Computed values

Within r2SCAN, a substitutional copper impurity at the tin site (Cu_Sn) in cassiterite (tin dioxide) (1/8 substitution) is found to have a substitution energy of 6.15 eV.

Within r2SCAN+SOC, a substitutional tungsten impurity at the niobium site (W_Nb) (next to 2 Hf, 10 Nb and 2 Ti) in ordered Hf0.5Ti0.5Nb3 in Cmmm, #65 (1/24 substitution) (remark: doubtful: it includes the strain energy of another functional's geometry) is found to have a substitution energy of 0.06 eV.

Within HSE06, a substitutional selenium impurity at the tellurium site (Se_Te) in La2NTe in Cccm, #66 (1/8 substitution) (remark: doubtful: it includes the strain energy of another functional's geometry) is found to have a substitution energy of -0.23 eV.

W substituting for Nb in Zr3NbC2N2 in R-3m (1 in 4) was studied in PET-OMAD-S (machine-learned potential), where its substitution energy equals 1.39 eV.

A substitutional tin impurity at the indium site (Sn_In) in rock-salt indium monotelluride (1/16 substitution) was studied in MACE-MPA-0 (machine-learned potential), where its substitution energy equals 0.05 eV.

Within optB88-vdW, a substitutional platinum impurity at the iridium site (Pt_Ir) in half-Heusler IrTaGe (1/8 substitution) (remark: doubtful: it includes the strain energy of another functional's geometry) is found to have a substitution energy of 1.11 eV.

A substitutional nitrogen impurity at the carbon site (N_C) in Hf2MgC in R-3m, #166 (1/13 substitution) was studied in LDA (remark: doubtful: it includes the strain energy of another functional's geometry), where its substitution energy equals -2.28 eV.

Within PBEsol, a substitutional platinum impurity at the silicon site (Pt_Si) in alpha-cristobalite silica (1/8 substitution) (remark: doubtful: two programs disagree under PBEsol) is found to have a substitution energy of 9.67 eV.

A substitutional bromine impurity at the sulfur site (Br_S) in WSSe in P-6m2, #187 (1/8 substitution) was studied in MACE-MPA-0+D3(BJ) (machine-learned potential), where its substitution energy equals 0.90 eV.

A substitutional selenium impurity at the arsenic site (Se_As) (site 2 of 2) in ordered NbAs0.25P0.75 in Pm, #6 (1/4 substitution) was studied in HSE06 (remark: doubtful: it includes the strain energy of another functional's geometry), where its substitution energy equals -0.10 eV.

Within PBEsol, a substitutional gold impurity at the nickel site (Au_Ni) in NiPd2Co in P-6m2, #187 (1/9 substitution) is found to have a substitution energy of -0.14 eV.

Within r2SCAN+SOC, a substitutional tungsten impurity at the titanium site (W_Ti) (13-fold site) in In2FeTi6 in P-62m, #189 (1/18 substitution) (remark: doubtful: it includes the strain energy of another functional's geometry) is found to have a substitution energy of 1.13 eV.